First-principles data

At the an optimally tuned hybrid with spin-orbit coupling level, beta-ZnB4O7 shows a calculated VBM–CBM gap of 9.45 eV.
According to HSE06, HfW3Cl10 in R-3 has a calculated VBM–CBM gap of 4.24 eV.
According to r2SCAN, Ca9Re10O40 in I-4 has a ΔE_f of -2.31 eV atom⁻¹.
At the r2SCAN level, Sc2ZrTaOs4 in P4/mmm shows an atomic volume of 16.5 Å³ per atom.
According to HSE06, NpV2O6 in C2/m has a calculated minimum direct energy gap of 2.82 eV, a density of 6.65 g cm⁻³ and a decomposition energy (negative if stable) of -2 meV atom⁻¹.
At the r²SCAN+rVV10 level, MgNiAs in Pnma shows an incompressibility of 113 GPa.
At the r2SCAN level, Ce2Ta2C3 in C2/m shows a shear modulus G of 124 GPa and an E-modulus of 303 GPa.
At the r2SCAN level, a (213) slab of chalcopyrite BeSnAs2 (remark: may be polar) shows a surface energy of 0.96 J m⁻².
At the r2SCAN level, BaMgPt in P4/nmm shows a ΔE_f of -0.75 eV atom⁻¹.
According to r2SCAN, Cs2TiO3 in Cmcm has an incompressibility of 50 GPa.
At the r2SCAN level, K2PbZnO4 in P2/c shows a density of 6.06 g cm⁻³, a decomposition energy (negative if stable) of 41 meV atom⁻¹ and an atomisation energy per atom of 3.59 eV atom⁻¹.
According to r2SCAN, the (001) surface of Mg2MoO5 in C2/m has an ionisation energy of 7.71 eV.
According to PBEsol, CdSn4Te in P-3m1 has a net magnetization of 0.00 μ_B/atom.
At the r²SCAN+rVV10 level, Sn2Nb2O7 in P21 shows a density of 5.84 g cm⁻³ and an atomisation energy per atom of 6.01 eV atom⁻¹.
According to r2SCAN, a (103) slab of Cu2ZnGeO4 in I-42d has a surface energy of 1.01 J m⁻².
At the G0W0 from r²SCAN (with r²SCAN's spin-orbit coupling added) level, LiCa3AlAs2S2 in P2/m shows a calculated G0W0+SOC direct band gap of 2.31 eV and a calculated energy of the minimum direct gap above E_g in G₀W₀ with SO coupling of 0.04 eV.